formula & space group & case & theory & result \\
\hline
monoclinic In$_{2}$Ga$_{2}$NAs$_{3}$ & No. 6 & - & PBEsol & avg. NN distance at the N site (4 neighbors) 2.133 Å \\
ordered In$_{0.25}$Ga$_{0.25}$Al$_{0.5}$N & P$\bar{4}$2m, #111 & sheared by +6.75% between the [110] and [001] axes & PBEsol & static dielectric constant ε$_{0}$ 10.3 \\
Mg3Mn4O7 & Immm & -1.2% biaxial strain in the (100) plane & PBEsol & unit-cell edge length a 3.076 Å; lattice constant b 4.209 Å; c-axis length 21.23 Å; theoretical density 4.889 g/cc; mean nearest-neighbour (NN) spacing 2.100 Å; minimum first-shell coordination distance d$_{min}$ of Mg 2.087 Å \\
Sn2PbSi5 & Cmm2 & - & MACE-MPA-0 (machine-learned potential) & wavenumber of the lowest-lying optical phonon at the Brillouin zone centre (negative if imaginary) 45.04 cm^-1 \\
Ag2NiSn & F-43m & -0.5% uniaxial strain along [001] & PBEsol & electronic DOS in a window of about ±0.2 eV centered on the Fermi energy 0.416 states/eV per atom; average band velocity magnitude at E$_{F}$ 8.019 10⁵ m/s; strain energy E$_{s}$ 0.092 meV/atom; σ (uniaxial, tension positive) -0.150 GPa \\
PbCs$_2$PBr & Cmmm & - & LDA & heat of formation -0.83 eV per atom \\
Cu3PSb & P-6m2 & on the lattice of Cu3PAs & PBEsol & electronic DOS in a window of about ±0.2 eV centered on the Fermi energy 0.649 states/eV per atom \\
rhombohedral LaGa$_{5}$Al$_{2}$O$_{12}$ & No. 146 & - & MACE-MPA-0 (machine-learned potential) & single-crystal elastic constant C44 58.42 GPa; Hill-averaged Poisson ratio 0.324; longitudinal wave velocity of the polycrystalline aggregate 6.942 km s⁻¹; aggregate shear-wave velocity V$_{S}$ 3.542 km s⁻¹; Debye temperature from elastic constants 540.9 K \\
Sn$_{2}$SSe & - & two-dimensional crystal, uniaxial strain of -1.2% parallel to the shortest primitive vector & rev-vdW-DF2 & strain energy E$_{s}$ 0.722 meV/atom; 2D uniaxial stress σ (positive in tension) -0.412 N/m \\
PdCo2 & P63/mmc & - & PBEsol & electronic DOS in a window of about ±0.2 eV centered on the Fermi energy 1.173 states/eV per atom; near-E$_{F}$ spin polarization -78.96 %; highest spin moment of any atom 1.871 μ_B \\
tetragonal Cu$_{4}$CoPtNi$_{2}$ & No. 123 & - & PBEsol & theoretical density 11.27 g/cc; mean nearest-neighbour (NN) spacing 2.501 Å; unit-cell edge length a 3.583 Å; c-axis length 7.180 Å; avg. NN distance at the Cu site (12 neighbors) 2.536 Å \\
δ1-MoN & - & - & PBE+D3(BJ) & electronic DOS in a window of about ±0.2 eV centered on the Fermi energy 0.541 states/eV per atom; average band velocity magnitude at E$_{F}$ 6.342 10⁵ m/s; energy per atom referenced to the P63mc structure 102.8 meV/atom \\